Computed values

Compound  Symmetry  System  Functional  Remark  Result
cubic V  No. 229  -  RPBE  not checked against measurements  squared Drude plasma energy 61.7 eV²
initially clean MgO(100) with 5.7 adsorbed HCl molecules per nm²  -  removal of one surface atom as MgCl2(g), in-plane supercell area: 1.41 nm2  rev-vdW-DF2//r2SCAN+rVV10  not checked against measurements; a rebuilt layer, which a real surface needn't reach; an upper bound  removal energy (at the easiest site found, with any ligands taken from the surface) 2.69 eV
a-SiO$_2$ with an OH site density of 4.1 sites/nm²  -  reaction O-H* + Hf(MeCp)2Me(OMe) → O-Hf(MeCp)2Me* + MeOH (Hf(MeCp)2Me(OMe) = methoxo(methyl)bis(methylcyclopentadienyl)hafnium) at a full inhibitor layer of (dimethylamino)trimethylsilane (bound by SiMe3(NMe2) + H* → SiC3H9* + C2H7N; 2.8 per nm²), 1.45 nm² periodic slab, gas held at 10 Pa  transition-state theory on HSE06-D3(BJ)//r2SCAN+rVV10  not checked against measurements; a higher saddle may lie on the way; a spectator ligand has slipped on or left its metal; one patch of a glass that a learned potential made; the slab has a lower form; with estimated vibrations  log10 of the net rate per site in s⁻¹, ignoring competing reactions (150 °C) -35.5; log10 of the net rate per site in s⁻¹, ignoring competing reactions (250 °C) -29.6; log10 of the net rate per site in s⁻¹, ignoring competing reactions (350 °C) -25.6
diamond cubic Si  -  C–F complex (C$_\text{i}$–F$_\text{i}$), charge 0, spin 1/2, about Cs symmetry, nucleus: Si with 4 Si at 2.34 to 2.36 Å, 3.32 Å from the atom with the most spin, mean of 2 alike  DFT-HSE06  sensitive to the k-mesh  net spin on the atom (in its Voronoi cell) 0.031 electrons; net s spin on the atom (in its PAW sphere) 0.003 electrons; net p spin on the atom (in its PAW sphere) 0.012 electrons; net d spin on the atom (in its PAW sphere) 0.001 electrons